| Crystal | Symmetry | System | Method | Remark | Result |
|---|---|---|---|---|---|
| In-Ga-O in the amorphous phase (In:Ga at. ratio 1:2) | - | O atom (bonded to 2 In and 1 Ga; 2.37 Å from the defect) at interstitial H (charge -1; as a hydroxyl; nearest metals In at 2.6 Å, In at 2.7 Å, Ga at 2.9 Å, Ga at 3.0 Å and Ga at 3.2 Å) | LAK on r2SCAN geometries | such values missed their lab check; a learned potential made the glass; metals trap two of the electrons, and in HSE06 such forms are almost never as stable as charge +1; includes a lasting rearrangement of the glass | ¹⁷O QCC (C_Q) 6.08 MHz |
| In-Zn-O in the amorphous phase (In:Zn at. ratio 1:1) | - | In atom (bonded to 6 O at 2.05 to 2.60 Å), melt-quench model no. 1, without defects | LAK on r2SCAN geometries | such values missed their lab check, which had only other elements; a learned potential made the glass; the sign means little, as η is near 1 | C_Q (e²qQ/h) of ¹¹⁵In 302 MHz |
| amorphous InGaZnO4 (a-InGaZnO4) | - | Ga atom (neighbours O at 1.84, 1.84 and 1.94 Å; H at 1.54 Å; nearest metal Ga at 3.04 Å; 1.54 Å from the defect) at an O vacancy holding two H (charge 0; as two H on metals; the missing O was bonded to 2 In and 1 Ga; nearest metals In at 2.0 Å, Ga at 2.0 Å, In at 2.9 Å, Ga at 3.6 Å and Ga at 3.9 Å) | HSE06 ΔSCF on r2SCAN geometries | not checked against measurements; a learned potential made the glass; includes a lasting rearrangement of the glass | Ga 2p core-level shift (CLS) from the mean Ga binding energy in the pristine film -0.33 eV |
| the gas-phase dissociative ionization e⁻ + SnCl3(NHMe) → SnCl2(NHMe)⁺ + Cl + 2 e⁻ | - | - | PBE0-D3(BJ)//ωB97X-D3(BJ) | not checked against measurements | thermochemical onset at 0 K 11.34 eV |
| ordered Hf0.5Zr0.5O2 | Cmmm | point defect Cr_i | HSE06 hybrid DFT | a lower state may be missing; less sure for a partly filled d or f shell; the host's gap may be too narrow; this method missed its lab check | trap level Et − Ev (4+/3+) 0.64 eV; trap depth Ec − Et (4+/3+) 4.68 eV; trap level Et − Ev (3+/2+) 3.60 eV; trap depth Ec − Et (3+/2+) 1.72 eV; trap level Et − Ev (2+/+) 4.39 eV; trap depth Ec − Et (2+/+) 0.93 eV |
| gas-phase dissociation Rh(thd)(CO) → Rh(CO) + thd | - | thd: 2,2,6,6-tetramethyl-3,5-heptanedionato | PBE0-D3(BJ)//ωB97X-D3(BJ) | not checked against measurements | bond dissociation energy at 0 K 3.51 eV |
| gas-phase protolysis Rh(C2H4)2Cp + HCOOH → Rh(C2H4)2(HCOO) + CpH | - | - | r2SCAN-D4//ωB97X-D3(BJ) | the same calculation in ωB97M-V missed its lab check on transition metals' reaction enthalpies | enthalpy of reaction at 298 K 73.7 kJ mol⁻¹ |
| Yb-doped tetragonal (P42/nmc) ZrO2 with Yb on 6.25% of cation sites and compensating vacancies on 1.56% of O sites | - | fully relaxed, single Zr30Yb2O63 SQS | HSE06 on r2SCAN+rVV10 geometries | not checked against measurements; 4f levels left out | top of the occupied states relative to that of the polar Pca2_1 phase, anion-aligned -0.12 eV; CBO with respect to the polar Pca21 phase, aligned at the anions 0.66 eV |